First-principles data

HSE06 run on zinc-blende ZnS (F-43m), -1% uniaxial strain along [001] finished: calculated Eg = 3.21 eV; vs measured: unstrained ZnS (zincblende, F-43m): band gap 3.66 eV (300 K, direct)
HISS run on LaGa₆Pd (P4/mmm) (remark: doubtful) finished: D(E) averaged from about 0.2 eV below to about 0.2 eV above EF = 0.231 states/eV per atom
PBEsol run on Sc₂ZnHfO₆ (R3) finished: lowest q = 0 optical phonon frequency ν_opt (minus sign if imaginary) = 110.6 cm-1, one-third of the trace of the high-frequency dielectric tensor = 4.758, directionally averaged long-wavelength refractive index = 2.181, refractive index difference ne − no = -0.078
PBEsol run on Ti₂RuAl (Immm) finished: average volume per atom = 14.9 A^3/atom
optB88-vdW run on rhombohedral Bi2Se3 (R-3m), +1.2% uniaxial strain along [11-20] finished: energy relative to the unstrained structure = 0.730 meV per atom, stress along the uniaxial loading direction (positive for tension) = 0.683 GPa
r²SCAN run on BaMoAsO₆ (P312) finished: lowest q = 0 optical phonon frequency ν_opt (minus sign if imaginary) = 89.35 cm-1
PBEsol run on Ta3Nb2N5 (P-6m2) finished: average volume per atom = 10.6 A^3/atom
r²SCAN run on Ta4GeSiN2 (P-6m2) finished: ρ_calc = 12.90 g/cc, average nearest-neighbor distance = 2.301 Å, unit-cell parameter a = 3.247 Å, c = 12.02 Å, ⟨d⟩ from the Ta site to its 3 NNs = 2.188 Å
PBEsol+SOC run on BaCe2Se3 (P-3m1) finished: D(E) averaged from about 0.2 eV below to about 0.2 eV above EF = 2.888 states/eV per atom, highest spin magnetic moment among all atomic sites = 0.754 μ_B, magnitude of the largest atomic orbital magnetic moment = 0.778 μ_B
r²SCAN run on FePtNi₂ (F222) finished: D(E) averaged from about 0.4 eV below to about 0.4 eV above EF = 0.743 states/eV per atom, spin polarisation in the vicinity of the Fermi level = -61.93 %, maximum phonon frequency at Γ (simulation cell) = 268.8 cm-1, highest spin magnetic moment among all atomic sites = 3.279 μ_B
HISS+SOC run on Ge₂As₂S₂Te₃ (R3m) finished: calculated minimum vertical band gap = 0.185 eV
PBEsol run on EuMnSbF (Pmmn), at 1.5 GPa finished: highest spin magnetic moment among all atomic sites = 6.652 μ_B